Ga5Al2P4Sb3 in R3m (+2.4% biaxial strain in the (10-10) plane) was studied in PET-OMAD-S (machine-learned potential), where its energy relative to the unstrained cell equals 9.978 meV/atom and its mean in-plane stress, positive in tension equals 2.759 GPa.

Within vdW-DF, CoAgSn$_2$ in No. 164 is found to have a bulk modulus of 65 GPa.

Fe$_3$As in No. 221 was studied in PBEsol, where its formation energy equals 0.00 eV per atom.

Within HSE06, EuCuSF in No. 129 is found to have a largest spin moment on one atom of 6.706 μB.